PET-OMat-S (machine-learned potential) run on BaY2MnO5 (Immm), +0.8% uniaxial strain along [100] finished: E_strain = 0.504 meV/atom, σ (uniaxial, tension positive) = 1.323 GPa
PET-MAD-S 1.6 (machine-learned potential) run on C3Si5 (Cm), shear strain of +0.75% between the [001] and [010] directions finished: E_strain = 0.249 meV/atom, shear stress = 0.931 GPa
r2SCAN run on Hg4MgSeTe4 (I-4), +1.5% uniaxial strain along [110] finished: E_strain = 0.717 meV/atom, σ (uniaxial, tension positive) = 0.465 GPa
MACE-MPA-0 (machine-learned potential) run on CoPd (R-3m), +1.5% biaxial strain in the (10-10) plane, other dimensions held finished: E_strain = 7.559 meV/atom, mean in-plane stress σ∥ (positive = tensile) = 5.746 GPa
PBE+D3 run on rhombohedral Sb, under biaxial strain of -2% in the (0001) plane finished: E_strain = 7.945 meV/atom, mean in-plane stress σ∥ (positive = tensile) = -1.851 GPa
PET-OMat-S (machine-learned potential) run on Ge2N8Si3Sn (Pm), +1% [001] uniaxial strain finished: E_strain = 0.818 meV/atom, σ (uniaxial, tension positive) = 2.211 GPa
PET-OMAD-S (machine-learned potential) run on WTi4C5 (R-3m), +2% biaxial strain in the (10-10) plane finished: E_strain = 12.42 meV/atom, mean in-plane stress σ∥ (positive = tensile) = 9.791 GPa
EAM (force field) run on Ag3Co (P-6m2), under biaxial strain of -2% in the (0001) plane finished: E_strain = 9.686 meV/atom, mean in-plane stress σ∥ (positive = tensile) = -5.218 GPa
LDA run on CaCdF4 (R-3m), under biaxial strain of +1.5% in the (10-10) plane finished: E_strain = 2.750 meV/atom, mean in-plane stress σ∥ (positive = tensile) = 2.352 GPa
PET-OMAD-S (machine-learned potential) run on TaNbSe8 (P422), -0.75% biaxial strain in the (001) plane finished: E_strain = 1.019 meV/atom, mean in-plane stress σ∥ (positive = tensile) = -1.009 GPa
MACE-MPA-0 (machine-learned potential) run on Co4N (Pm-3m), +3.38% shear strain between [001] and [110] finished: E_strain = 3.469 meV/atom, shear stress = 3.265 GPa
r2SCAN+D3(BJ) run on GaAlP2 (P-4m2), -0.8% uniaxial strain along [100] finished: E_strain = 0.604 meV/atom, σ (uniaxial, tension positive) = -1.150 GPa